AMSET without the carriers' screening of phonons (r2SCAN's bands fitted to HSE06's, with spin-orbit coupling) gives orthorhombic ZnSnN2 (Pna21) a hole mobility at 600 K (AMSET) of 11 cm² V⁻¹ s⁻¹, a maximum p-type power factor at 600 K from AMSET of 17.6 μW/(cm K²), an AMSET-predicted Seebeck coefficient α at n_h = 10¹⁹ cm⁻³ and T = 600 K of 475 μV/K, a ZT_max (p-type, T = 600 K, κ_ph assumed) of 0.65, an AMSET hole mobility along the second-best axis at 600 K of 10 cm² V⁻¹ s⁻¹ and an inverse hole lifetime due to polar phonons in the impurity-free crystal at 600 K of 103.6 per ps.
AMSET without the carriers' screening of phonons (r2SCAN's bands fitted to HSE06's, with spin-orbit coupling) gives SrAlSiN3 (P2_1) a hole mobility at 600 K (AMSET) of 6 cm² V⁻¹ s⁻¹, a maximum p-type power factor at 600 K from AMSET of 2.9 μW/(cm K²), an AMSET-predicted Seebeck coefficient α at n_h = 10¹⁹ cm⁻³ and T = 600 K of 375 μV/K, a ZT_max (p-type, T = 600 K, κ_ph assumed) of 0.15, an AMSET hole mobility along the second-best axis at 600 K of 4 cm² V⁻¹ s⁻¹ and an inverse hole lifetime due to polar phonons in the impurity-free crystal at 600 K of 280.8 per ps.
AMSET without the carriers' screening of phonons (r2SCAN's bands fitted to HSE06's, with spin-orbit coupling) predicts that CaZn2P2 (P-3m1) (temperature: 600, bands: hse06, carriers: holes, doping: 19) has a hole mobility at 600 K (AMSET) of 38 cm² V⁻¹ s⁻¹, an AMSET hole mobility along the second-best axis at 600 K of 43 cm² V⁻¹ s⁻¹, a POP share of the total hole scattering rate at 600 K (pure crystal) of 98 %, an inverse hole lifetime due to polar phonons in the impurity-free crystal at 600 K of 103.5 per ps, a hole drift mobility μ computed using AMSET at a carrier density of 10¹⁹ cm⁻³ and 600 K of 32 cm² V⁻¹ s⁻¹ and an AMSET-predicted p-type electrical conductivity at a carrier density of 10¹⁹ cm⁻³ and T = 600 K of 51 S/cm.
AMSET without the carriers' screening of phonons (r2SCAN's bands fitted to HSE06's, with spin-orbit coupling) gives Ga4SnSb2Se (I-42m) a hole mobility at 600 K (AMSET) of 116 cm² V⁻¹ s⁻¹, an AMSET-predicted Seebeck coefficient α at n_h = 10¹⁹ cm⁻³ and T = 600 K of 348 μV/K, an AMSET hole mobility along the second-best axis at 600 K of 109 cm² V⁻¹ s⁻¹, an inverse hole lifetime due to polar phonons in the impurity-free crystal at 600 K of 28.9 per ps, a POP share of the total hole scattering rate at 600 K (pure crystal) of 83 % and a best-to-worst-axis S²σ ratio at 600 K from AMSET, at the hole concentration that maximises the best-axis S²σ of 1.0.
AMSET without the carriers' screening of phonons (r2SCAN's bands fitted to HSE06's, with spin-orbit coupling) predicts that CuPt-ordered Ga0.5Al0.5As has a hole mobility at 600 K (AMSET) of 87 cm² V⁻¹ s⁻¹, a maximum p-type power factor at 600 K from AMSET of 30.7 μW/(cm K²), an AMSET-predicted Seebeck coefficient α at n_h = 10¹⁹ cm⁻³ and T = 600 K of 375 μV/K, a ZT_max (p-type, T = 600 K, κ_ph assumed) of 0.98, an AMSET hole mobility along the second-best axis at 600 K of 93 cm² V⁻¹ s⁻¹ and an inverse hole lifetime due to polar phonons in the impurity-free crystal at 600 K of 35.0 per ps.
AMSET without the carriers' screening of phonons (r2SCAN's bands fitted to HSE06's, with spin-orbit coupling) gives RhSnS (P2_1/c) a hole mobility at 600 K (AMSET) of 105 cm² V⁻¹ s⁻¹, a maximum p-type power factor at 600 K from AMSET of 56.6 μW/(cm K²), an AMSET-predicted Seebeck coefficient α at n_h = 10¹⁹ cm⁻³ and T = 600 K of 383 μV/K, a ZT_max (p-type, T = 600 K, κ_ph assumed) of 1.51, an AMSET hole mobility along the second-best axis at 600 K of 106 cm² V⁻¹ s⁻¹ and an inverse hole lifetime due to polar phonons in the impurity-free crystal at 600 K of 34.0 per ps.
AMSET without the carriers' screening of phonons (r2SCAN's bands fitted to HSE06's, with spin-orbit coupling) predicts that CuGaSnSe4 (I-4) has a hole mobility at 600 K (AMSET) of 20 cm² V⁻¹ s⁻¹, a maximum p-type power factor at 600 K from AMSET of 19.8 μW/(cm K²), an AMSET-predicted Seebeck coefficient α at n_h = 10¹⁹ cm⁻³ and T = 600 K of 442 μV/K, a ZT_max (p-type, T = 600 K, κ_ph assumed) of 0.72, an AMSET hole mobility along the second-best axis at 600 K of 20 cm² V⁻¹ s⁻¹ and an inverse hole lifetime due to polar phonons in the impurity-free crystal at 600 K of 90.6 per ps.
AMSET without the carriers' screening of phonons (r2SCAN's bands fitted to HSE06's, with spin-orbit coupling) predicts that ordered ZnSe0.75S0.25 (R3m) has a hole mobility at 600 K (AMSET) of 15 cm² V⁻¹ s⁻¹, a maximum p-type power factor at 600 K from AMSET of 5.9 μW/(cm K²), an AMSET-predicted Seebeck coefficient α at n_h = 10¹⁹ cm⁻³ and T = 600 K of 357 μV/K, a ZT_max (p-type, T = 600 K, κ_ph assumed) of 0.26, an AMSET hole mobility along the second-best axis at 600 K of 21 cm² V⁻¹ s⁻¹ and an inverse hole lifetime due to polar phonons in the impurity-free crystal at 600 K of 142.7 per ps.
AMSET without the carriers' screening of phonons (r2SCAN's bands fitted to HSE06's, with spin-orbit coupling) predicts that CdZnSeS (R3m) has a hole mobility at 600 K (AMSET) of 13 cm² V⁻¹ s⁻¹, a maximum p-type power factor at 600 K from AMSET of 5.3 μW/(cm K²), an AMSET-predicted Seebeck coefficient α at n_h = 10¹⁹ cm⁻³ and T = 600 K of 354 μV/K, a ZT_max (p-type, T = 600 K, κ_ph assumed) of 0.24, an AMSET hole mobility along the second-best axis at 600 K of 19 cm² V⁻¹ s⁻¹ and an inverse hole lifetime due to polar phonons in the impurity-free crystal at 600 K of 177.7 per ps.
AMSET without the carriers' screening of phonons (r2SCAN's bands fitted to HSE06's, with spin-orbit coupling) predicts that Cd3Te2S (P3m1) has a hole mobility at 600 K (AMSET) of 31 cm² V⁻¹ s⁻¹, a maximum p-type power factor at 600 K from AMSET of 4.6 μW/(cm K²), an AMSET-predicted Seebeck coefficient α at n_h = 10¹⁹ cm⁻³ and T = 600 K of 290 μV/K, a ZT_max (p-type, T = 600 K, κ_ph assumed) of 0.24, an AMSET hole mobility along the second-best axis at 600 K of 46 cm² V⁻¹ s⁻¹ and an inverse hole lifetime due to polar phonons in the impurity-free crystal at 600 K of 128.5 per ps.
AMSET without the carriers' screening of phonons (r2SCAN's bands fitted to HSE06's, with spin-orbit coupling) predicts that In4SnS8 (R3m) has a hole mobility at 600 K (AMSET) of 1 cm² V⁻¹ s⁻¹, a maximum p-type power factor at 600 K from AMSET of 7.6 μW/(cm K²), an AMSET-predicted Seebeck coefficient α at n_h = 10¹⁹ cm⁻³ and T = 600 K of 607 μV/K, a ZT_max (p-type, T = 600 K, κ_ph assumed) of 0.39, an AMSET hole mobility along the second-best axis at 600 K of 1 cm² V⁻¹ s⁻¹ and an inverse hole lifetime due to polar phonons in the impurity-free crystal at 600 K of 372.1 per ps.
AMSET without the carriers' screening of phonons (r2SCAN's bands fitted to HSE06's, with spin-orbit coupling) predicts that Ga2Te2S (Cc) has a hole mobility at 600 K (AMSET) of 16 cm² V⁻¹ s⁻¹, a maximum p-type power factor at 600 K from AMSET of 9.1 μW/(cm K²), an AMSET-predicted Seebeck coefficient α at n_h = 10¹⁹ cm⁻³ and T = 600 K of 379 μV/K, a ZT_max (p-type, T = 600 K, κ_ph assumed) of 0.38, an AMSET hole mobility along the second-best axis at 600 K of 14 cm² V⁻¹ s⁻¹ and an inverse hole lifetime due to polar phonons in the impurity-free crystal at 600 K of 142.2 per ps.
AMSET without the carriers' screening of phonons (r2SCAN's bands fitted to HSE06's, with spin-orbit coupling) predicts that defect chalcopyrite zinc thiogallate (I-4) has a hole mobility at 600 K (AMSET) of 7 cm² V⁻¹ s⁻¹, a maximum p-type power factor at 600 K from AMSET of 15.4 μW/(cm K²), an AMSET-predicted Seebeck coefficient α at n_h = 10¹⁹ cm⁻³ and T = 600 K of 511 μV/K, a ZT_max (p-type, T = 600 K, κ_ph assumed) of 0.61, an AMSET hole mobility along the second-best axis at 600 K of 7 cm² V⁻¹ s⁻¹ and an inverse hole lifetime due to polar phonons in the impurity-free crystal at 600 K of 208.8 per ps.
AMSET without the carriers' screening of phonons (r2SCAN's bands fitted to HSE06's, with spin-orbit coupling) predicts that KTiPSe5 (C2/m) has a hole mobility at 600 K (AMSET) of 1 cm² V⁻¹ s⁻¹, a maximum p-type power factor at 600 K from AMSET of 2.9 μW/(cm K²), an AMSET-predicted Seebeck coefficient α at n_h = 10¹⁹ cm⁻³ and T = 600 K of 515 μV/K, a ZT_max (p-type, T = 600 K, κ_ph assumed) of 0.16, an AMSET hole mobility along the second-best axis at 600 K of 1 cm² V⁻¹ s⁻¹ and an inverse hole lifetime due to polar phonons in the impurity-free crystal at 600 K of 495.9 per ps.
AMSET without the carriers' screening of phonons (r2SCAN's bands fitted to HSE06's, with spin-orbit coupling) predicts that Cu2InGaS4 (I-4) has a hole mobility at 600 K (AMSET) of 15 cm² V⁻¹ s⁻¹, a maximum p-type power factor at 600 K from AMSET of 27.6 μW/(cm K²), an AMSET-predicted Seebeck coefficient α at n_h = 10¹⁹ cm⁻³ and T = 600 K of 508 μV/K, a ZT_max (p-type, T = 600 K, κ_ph assumed) of 0.97, an AMSET hole mobility along the second-best axis at 600 K of 15 cm² V⁻¹ s⁻¹ and an inverse hole lifetime due to polar phonons in the impurity-free crystal at 600 K of 115.5 per ps.
AMSET without the carriers' screening of phonons (r2SCAN's bands fitted to HSE06's, with spin-orbit coupling) predicts that silicon monosulfide (SiS) (Cmc2_1) has a hole mobility at 600 K (AMSET) of 26 cm² V⁻¹ s⁻¹, a maximum p-type power factor at 600 K from AMSET of 9.0 μW/(cm K²), an AMSET-predicted Seebeck coefficient α at n_h = 10¹⁹ cm⁻³ and T = 600 K of 359 μV/K, a ZT_max (p-type, T = 600 K, κ_ph assumed) of 0.42, an AMSET hole mobility along the second-best axis at 600 K of 12 cm² V⁻¹ s⁻¹ and an inverse hole lifetime due to polar phonons in the impurity-free crystal at 600 K of 129.5 per ps.
AMSET without the carriers' screening of phonons (r2SCAN's bands fitted to HSE06's, with spin-orbit coupling) gives ordered CuIn0.5Al0.5Te2 (I-4) a hole mobility at 600 K (AMSET) of 70 cm² V⁻¹ s⁻¹, a maximum p-type power factor at 600 K from AMSET of 24.3 μW/(cm K²), an AMSET-predicted Seebeck coefficient α at n_h = 10¹⁹ cm⁻³ and T = 600 K of 366 μV/K, a ZT_max (p-type, T = 600 K, κ_ph assumed) of 0.85, an AMSET hole mobility along the second-best axis at 600 K of 67 cm² V⁻¹ s⁻¹ and an inverse hole lifetime due to polar phonons in the impurity-free crystal at 600 K of 45.2 per ps.
AMSET without the carriers' screening of phonons (r2SCAN's bands fitted to HSE06's, with spin-orbit coupling) predicts that Ag2HgSnTeS3 (P1) (temperature: 600, bands: hse06, carriers: holes, doping: 19) has a hole mobility at 600 K (AMSET) of 6 cm² V⁻¹ s⁻¹, an AMSET hole mobility along the second-best axis at 600 K of 6 cm² V⁻¹ s⁻¹, a POP share of the total hole scattering rate at 600 K (pure crystal) of 91 %, an inverse hole lifetime due to polar phonons in the impurity-free crystal at 600 K of 222.9 per ps, a hole drift mobility μ computed using AMSET at a carrier density of 10¹⁹ cm⁻³ and 600 K of 6 cm² V⁻¹ s⁻¹ and an AMSET-predicted p-type electrical conductivity at a carrier density of 10¹⁹ cm⁻³ and T = 600 K of 9 S/cm.
AMSET without the carriers' screening of phonons (r2SCAN's bands fitted to HSE06's, with spin-orbit coupling) predicts that ordered In0.75Ga0.25P (P-43m) has a hole mobility at 600 K (AMSET) of 47 cm² V⁻¹ s⁻¹, a maximum p-type power factor at 600 K from AMSET of 40.7 μW/(cm K²), an AMSET-predicted Seebeck coefficient α at n_h = 10¹⁹ cm⁻³ and T = 600 K of 435 μV/K, a ZT_max (p-type, T = 600 K, κ_ph assumed) of 1.09, an AMSET hole mobility along the second-best axis at 600 K of 47 cm² V⁻¹ s⁻¹ and an inverse hole lifetime due to polar phonons in the impurity-free crystal at 600 K of 57.3 per ps.
AMSET without the carriers' screening of phonons (r2SCAN's bands fitted to HSE06's, with spin-orbit coupling) gives Cd2ZnS3 (Cc) a hole mobility at 600 K (AMSET) of 8 cm² V⁻¹ s⁻¹, a maximum p-type power factor at 600 K from AMSET of 14.3 μW/(cm K²), an AMSET-predicted Seebeck coefficient α at n_h = 10¹⁹ cm⁻³ and T = 600 K of 483 μV/K, a ZT_max (p-type, T = 600 K, κ_ph assumed) of 0.55, an AMSET hole mobility along the second-best axis at 600 K of 8 cm² V⁻¹ s⁻¹ and an inverse hole lifetime due to polar phonons in the impurity-free crystal at 600 K of 235.4 per ps.
AMSET without the carriers' screening of phonons (r2SCAN's bands fitted to HSE06's, with spin-orbit coupling) gives chalcopyrite CuGaTe2 (I-42d) a hole mobility at 600 K (AMSET) of 113 cm² V⁻¹ s⁻¹, a maximum p-type power factor at 600 K from AMSET of 29.3 μW/(cm K²), an AMSET-predicted Seebeck coefficient α at n_h = 10¹⁹ cm⁻³ and T = 600 K of 346 μV/K, a ZT_max (p-type, T = 600 K, κ_ph assumed) of 0.97, an AMSET hole mobility along the second-best axis at 600 K of 111 cm² V⁻¹ s⁻¹ and an inverse hole lifetime due to polar phonons in the impurity-free crystal at 600 K of 31.4 per ps.
AMSET without the carriers' screening of phonons (r2SCAN's bands fitted to HSE06's, with spin-orbit coupling) gives Rb2GeS3 (C2/m) (temperature: 600, bands: hse06, carriers: holes, doping: 19) a hole mobility at 600 K (AMSET) of 0.0 cm² V⁻¹ s⁻¹, an AMSET hole mobility along the second-best axis at 600 K of 0.0 cm² V⁻¹ s⁻¹, a POP share of the total hole scattering rate at 600 K (pure crystal) of 97 %, an inverse hole lifetime due to polar phonons in the impurity-free crystal at 600 K of 1782.0 per ps, a hole drift mobility μ computed using AMSET at a carrier density of 10¹⁹ cm⁻³ and 600 K of 0.0 cm² V⁻¹ s⁻¹ and an AMSET-predicted p-type electrical conductivity at a carrier density of 10¹⁹ cm⁻³ and T = 600 K of 0.00 S/cm.
AMSET without the carriers' screening of phonons (r2SCAN's bands fitted to HSE06's, with spin-orbit coupling) gives AgZn2GaS4 (I-4) (temperature: 600, bands: hse06, carriers: holes, doping: 19) a hole mobility at 600 K (AMSET) of 10 cm² V⁻¹ s⁻¹, an AMSET hole mobility along the second-best axis at 600 K of 11 cm² V⁻¹ s⁻¹, a POP share of the total hole scattering rate at 600 K (pure crystal) of 95 %, an inverse hole lifetime due to polar phonons in the impurity-free crystal at 600 K of 182.7 per ps, a hole drift mobility μ computed using AMSET at a carrier density of 10¹⁹ cm⁻³ and 600 K of 8 cm² V⁻¹ s⁻¹ and an AMSET-predicted p-type electrical conductivity at a carrier density of 10¹⁹ cm⁻³ and T = 600 K of 12 S/cm.
AMSET without the carriers' screening of phonons (r2SCAN's bands fitted to HSE06's, with spin-orbit coupling) predicts that Cd5SeS4 (R3m) has a hole mobility at 600 K (AMSET) of 10 cm² V⁻¹ s⁻¹, a maximum p-type power factor at 600 K from AMSET of 2.6 μW/(cm K²), an AMSET-predicted Seebeck coefficient α at n_h = 10¹⁹ cm⁻³ and T = 600 K of 328 μV/K, a ZT_max (p-type, T = 600 K, κ_ph assumed) of 0.12, an AMSET hole mobility along the second-best axis at 600 K of 14 cm² V⁻¹ s⁻¹ and an inverse hole lifetime due to polar phonons in the impurity-free crystal at 600 K of 183.5 per ps.